DFT results

[r2SCAN+rVV10] CrPSe₂S₂ (space group C2/m): E_form = -0.51 eV per atom
[r2SCAN meta-GGA] intermetallic Sc₆MnCo₂ (space group Immm): E_form = -0.11 eV per atom
[r2SCAN meta-GGA] intermetallic Cr₂MnCo₅ (space group I4/mmm): E_form = 0.11 eV per atom
[r2SCAN+U] MgMnO3 (space group Pnma): E_form = -2.32 eV per atom
[r2SCAN+rVV10] C₃H₅NO₃ (space group P2₁/c): E_form = -0.65 eV per atom
[r2SCAN meta-GGA] intermetallic WCr₃Ni₁₂ (space group P4/mmm): E_form = 0.02 eV per atom
[r2SCAN+U+rVV10] FeAuCl5 (space group P-1): E_form = -0.67 eV per atom
[r2SCAN+rVV10] KNaCdSnS₄ (space group I4̄): E_form = -1.00 eV per atom
[r2SCAN meta-GGA] KVO₂(SeO₄)·H₂O (space group P2₁/c): E_form = -1.54 eV per atom
[r2SCAN meta-GGA] InHf4N3 (space group P63/mmc): E_form = -1.52 eV per atom
[r2SCAN meta-GGA] MgTi₂MnIr₂Ga₂ (space group P4̄m2): E_form = -0.62 eV per atom
[r2SCAN meta-GGA] intermetallic CaAuIn₃ (space group I4mm): E_form = -0.50 eV per atom
[r2SCAN meta-GGA] intermetallic La₁₂Ni₅Bi (space group Immm): E_form = -0.32 eV per atom
[r2SCAN meta-GGA] NbVPd4 (space group Pmmm): E_form = -0.37 eV per atom
[r2SCAN meta-GGA] intermetallic TmNiAl₄ (space group Cmcm): E_form = -0.57 eV per atom
[r2SCAN meta-GGA] intermetallic LaAg₂Al₅ (space group Immm): E_form = -0.28 eV per atom
[r2SCAN meta-GGA] intermetallic Sr₈MgIn₂ (space group Immm): E_form = -0.19 eV per atom
[r2SCAN meta-GGA] Rb2ReClF5 (space group I4mm): E_form = -2.55 eV per atom
[r2SCAN meta-GGA] Ni5RhPt6 (space group Immm): E_form = -0.11 eV per atom
[r2SCAN meta-GGA] intermetallic Y₅Sc₃ (space group P4mm): E_form = 0.08 eV per atom
[r2SCAN+rVV10] RbCu₂HfCl₈ (rubidium copper hafnium chloride) (space group P1̄): E_form = -1.61 eV per atom
[r2SCAN+U] PuTiO5 (space group C2/m): E_form = -2.82 eV per atom
[r2SCAN meta-GGA] intermetallic Mg₂In (space group Pmmn): E_form = -0.12 eV per atom
[r2SCAN+rVV10] C₇H₁₁NO₃S (space group Cc): E_form = -0.26 eV per atom
[r2SCAN meta-GGA] Sc2SiP (space group Cmcm): E_form = -1.27 eV per atom
[r2SCAN meta-GGA] Rb₂PaF₆ (rubidium protactinium fluoride) (space group P4₂/mnm): E_form = -3.65 eV per atom
[r2SCAN+U] CsK2NpO4 (space group C2/m): E_form = -2.41 eV per atom
[r2SCAN+rVV10] KPuTe₄ (potassium plutonium telluride) (space group P4/nbm): E_form = -1.00 eV per atom
[r2SCAN meta-GGA] Ba2SrPd4Sn3 (space group P-4m2): E_form = -0.73 eV per atom
[r2SCAN meta-GGA] GdYAg₂Se₄ (gadolinium yttrium silver selenide) (space group Cmm2): E_form = -1.42 eV per atom
[r2SCAN meta-GGA] intermetallic FeNi₄Pt₄ (space group I4/mmm): E_form = -0.13 eV per atom
[r2SCAN meta-GGA] intermetallic Fe₄CoAl (space group P4/mmm): E_form = -0.13 eV per atom